DFT results

[HSE06] ordered Mg3PdAl0.5Ga0.5 (Pmm2, orthorhombic): theoretical VBM–CBM gap = 0.00 eV
[PBEsol] barium magnesium oxide (Ba2MgO3) (C2/c, monoclinic), (001) slab, d_slab = 18.7 Å: VBM depth below vacuum = 4.27 eV
[r²SCAN] Au6In5Bi intermetallic (R32, rhombohedral): calculated density = 11.87 g/cm³, nearest-neighbor distance averaged over all atoms = 2.804 Å, a = 7.545 Å, unit-cell edge length c = 16.73 Å, average distance from Bi to its 6 nearest neighbors = 2.977 Å, average distance from In to its 6 nearest neighbors = 2.857 Å
[LDA] TiNbZn2 intermetallic (P4/mmm, tetragonal), neutral interstitial nitrogen atom, 32-atom host supercell: mean density of states in a window of roughly ±0.4 eV centred on E_F = 0.671 states/eV per atom
[optB88-vdW] Cu2ZnSiSTe3 (Cm, monoclinic), mercury atom occupying a zinc lattice site, sublattice concentration 1/4 (remark: doubtful: it includes the strain energy of another functional's geometry): substitutional energy = 0.89 eV
[PET-OMat-S (machine-learned potential)] palladium silicide (Pd2Si) (Fm-3m, cubic): B_0 = 157 GPa
[PBEsol] Y4CNS2 (P-3m1, trigonal), neutral nitrogen vacancy, 32-atom host supercell: mean density of states in a window of roughly ±0.4 eV centred on E_F = 0.295 states/eV per atom
[r²SCAN] Li2CrO2F (P-3m1, trigonal) (remark: not the ground state): highest spin moment of any atom = 2.581 Bohr magnetons
[PBEsol] HfVAu4 (P4/mmm), (110) surface, 4.9 Å film: surface energy γ = 1.28 J m⁻²
[HISS] Ca5As4P4 (C2/m, monoclinic), neutral calcium vacancy (site 2 of 3), 26-atom host supercell (remark: doubtful): theoretical energy gap between occupied and unoccupied states = 0.517 eV
[r²SCAN] yttrium iridium oxide (YIr2O6) (P-31m, trigonal), (11-20) slab, d_slab = 7.8 Å (remark: not the ground state): nearest-neighbor distance averaged over all atoms = 1.961 Å, film thickness measured between the outermost atomic centers = 7.059 Å, separation of the closest pair of atoms = 1.844 Å
[r²SCAN] Si2CGe (Pmc21), neutral Si vacancy (site 2 of 4), 32-atom cell, from the pure elements: E_f = 1.76 eV
[MACE-MPA-0 (machine-learned potential)] Ni3Cu2Ga (Cmmm): atomic volume = 11.7 Å³ per atom
[PET-MAD-S 1.6 (machine-learned potential)] Sc2Ir3Ga intermetallic (P-3m1, trigonal) (remark: without LO-TO splitting): highest phonon wavenumber at q = 0 (without LO–TO splitting) = 302 cm^-1
[EAM (force field)] Fe3Co2Pt4Ni intermetallic (Pmm2, orthorhombic), (110) slab, d_slab = 6.4 Å: surface energy γ = 2.31 J m⁻²
[r²SCAN] PdAu5In2 intermetallic (Pbam, orthorhombic): E_f = -0.21 eV/atom
[HSE06] cesium lanthanum silver iodide (Cs2LaAgI6), (10-10)-oriented film, film thickness ~7 Å: electron affinity χ = 2.20 eV
[optB88-vdW] WC-type ZrTe, phosphorus atom occupying a tellurium lattice site, sublattice concentration 1/18: mean density of states in a window of roughly ±0.4 eV centred on E_F = 0.412 states/eV per atom
[r²SCAN] yttrium scandium indium nitride (Y3Sc2In2N7) (R3m, rhombohedral), lanthanum atom occupying an yttrium lattice site (site 1 of 3), sublattice concentration 1/9: substitutional energy = 1.53 eV
[PBEsol] ordered Hf0.5Zr0.5NbN2 (P-6m2, hexagonal), neutral hafnium-on-zirconium antisite, 32-atom host supercell: mean density of states in a window of roughly ±0.4 eV centred on E_F = 0.362 states/eV per atom
[HSE06] Mn (Cmcm, orthorhombic): mean density of states in a window of roughly ±0.2 eV centred on E_F = 0.784 states/eV per atom
[rVV10] PdTeO3 (C2/m, monoclinic): E_f = -0.85 eV/atom
[HSE06] FeB (Cmcm), Si substituting for Fe, 1 in 12: mean density of states in a window of roughly ±0.4 eV centred on E_F = 0.223 states/eV per atom, DOS spin polarization near E_F = -14.46 %, total spin magnetic moment of the cell = 28.91 Bohr magnetons, highest spin moment of any atom = 2.949 Bohr magnetons
[r²SCAN] VW3CN3 (11-20) surface (P3m1, trigonal), d_slab = 4.3 Å: work function φ = 4.34 eV